First-principles data

ferroelectric orthorhombic hafnium(IV) oxide, v_{O}–Si_{Hf}, charge +1, spin 1/2, on the O site with 4 Hf at a mean 2.18 Å, about C1 symmetry, nucleus: Hf with 6 O at 2.05 to 2.24 Å, 3.37 Å from the atom with the most spin; hybrid DFT (HSE06) (remark: hardly checked against measurements for such a metal; the electron may be partly the host's own; the orbital term is left out, and may be large; the isotropic part lacks core polarization); principal component of A(¹⁷⁷Hf) with the smallest absolute value: 13.2 MHz; principal component of A(¹⁷⁷Hf) with the second-largest magnitude: 16.0 MHz; ¹⁷⁷Hf principal hyperfine coupling constant (largest in magnitude): 36.5 MHz